the reaction cyclo[CH2CH2CH2CH2CH]* → cyclo[CH2CH2CH2CHCH]* + H* on Al-terminated NiAl(100)
functional: optB88-vdW//rev-vdW-DF2
remark: the same calculation in rev-vdW-DF2 missed its lab check
activation barrier relative to the adsorbed reactant: 0.91 eV

*N2O → *NO + *N on Ru(0001) predosed with oxygen to 9.8 atoms nm⁻², 1.02 nm² cell
functional: optB88-vdW//rev-vdW-DF2
remark: the same calculation in rev-vdW-DF2 missed its lab check on clean surfaces' barriers; the barrier may be too high, as the path starts above the reactants' lowest state
activation barrier relative to the adsorbed reactant: 0.89 eV
ETS − E(separately adsorbed products): 1.76 eV
transition-state energy relative to the gas-phase reactant: 0.16 eV
ΔEa,app (covered − clean), with gas-phase reference states: 1.31 eV

*RhCl3 → *RhCl2 + *Cl on Rh(111) predosed with hydrogen to 11.9 atoms nm⁻², 1.01 nm² cell
functional: rev-vdW-DF2
remark: this method missed its lab check on clean surfaces' barriers
activation barrier relative to the adsorbed reactant: 0.26 eV
transition-state energy relative to the gas-phase reactant: -3.52 eV

*IrCl(CO)3 → *Ir(CO)3 + *Cl on CO*-precovered Ir(111), 5.8 CO* nm⁻², 1.03 nm² cell
functional: r2SCAN+rVV10//rev-vdW-DF2
remark: the same calculation in rev-vdW-DF2 missed its lab check on clean surfaces' barriers; the layer rearranges into a higher form than its reference, and a lower one may exist
activation barrier relative to the adsorbed reactant: 0.25 eV
transition-state energy relative to the gas-phase reactant: -2.84 eV
ΔEa,app (covered − clean), with gas-phase reference states: 0.92 eV

reaction Ni(EtCp)2* → Ni(EtCp)* + (EtCp)* on Ni/Si-terminated NiSi(111) precovered with 3.9 I per nm², 1.54 nm² cell
functional: rev-vdW-DF2
remark: this method missed its lab check on clean surfaces' barriers; the barrier may be too high, as the path starts above the reactants' lowest state
activation barrier relative to the adsorbed reactant: 1.45 eV

reaction HfHCpCl2* → HfHCpCl* + Cl* on Hf/N-terminated HfN(100)
functional: r2SCAN+rVV10//rev-vdW-DF2
remark: the same calculation in rev-vdW-DF2 missed its lab check
activation barrier relative to the adsorbed reactant: 0.35 eV

SiH2Cl2(ads) → SiHCl2(ads) + H(ads) on Si-terminated CoSi2(111), CO-precovered at 3.6 nm⁻², 1.12 nm² cell
functional: RPBE//rev-vdW-DF2
remark: the reactant is unbound in this method, so this means little
activation barrier relative to the adsorbed reactant: 0.94 eV

the reaction RuH(PF3)3* → RuH(PF3)2* + PF3* on Al/Ru-terminated RuAl(110)
functional: rev-vdW-DF2
remark: this method missed its lab check; an earlier saddle may be higher
activation barrier relative to the adsorbed reactant: 0.28 eV

reaction AlCpI2* → AlCpI* + I* on Al/Cu-terminated θ-CuAl2(101)
functional: rev-vdW-DF2
remark: this method missed its lab check; the top lies below the separated reactants or products
activation barrier relative to the adsorbed reactant: 0.01 eV
transition-state energy relative to the gas-phase reactant: -1.95 eV

the reaction Mo(CO)6* → Mo(CO)5* + CO* on Mo(321) precovered with 10.8 H per nm², 1.67 nm² cell
functional: RPBE//rev-vdW-DF2
remark: it may split as it lands; the saddle has no imaginary mode on a rigid slab
activation barrier relative to the adsorbed reactant: 0.07 eV